DFT results

crystal  symmetry  system  functional  result
W2TaN3(11-20) slab  P-6m2  4.4 Å thick  rev-vdW-DF2  density of electronic states g(E) within roughly 0.2 eV on either side of the Fermi level 0.716 states/eV per atom
ordered InP0.4As0.6  R3m  -  PBE  V/N 28.3 Å^3/atom